Simulation summary

* amorphous SiC:H with a hydrogen content of 42 at.% (simulation cell Si40C44H60), reaction Si-CH3 + HBr → Si-Br + CH4 of one molecule with one Si-CH3 bond, single typical site, bond length 1.89 Å, first shell of target Si: 4 C, of leaving C: 3 H and 1 Si, angles to the bond at C: 111°, 111°, 112°: r2SCAN+rVV10 (remark: barely checked against measurements; the glass is a bond-switching model; probably about 0.2 eV too low, to judge by coupled cluster on molecules) E_TS (vs. free gas + empty glass) 1.55 eV, activation energy E_a from the lowest-energy pre-reaction state at the bond 0.75 eV
* AlN(0001) with 0.75 ML OH and 0.25 ML H2O together capping every top Al atom, Hf atom (bonded to 4 N, and to O of the surface) of intact adsorbed Hf(NMe2)4, 1.00 nm⁻² coverage: HSE06 ΔSCF on r2SCAN+rVV10 geometries (remark: not checked against measurements; the slab has an unscreened polarization field; the surface is metastable, as it has a lower form; at best metastable, as a reacted form is lower; less sure for a transition metal in a compound) ΔBE(Hf 4f7/2) vs. Hf bound to 4 N in Hf(NMe2)4(g) 0.09 eV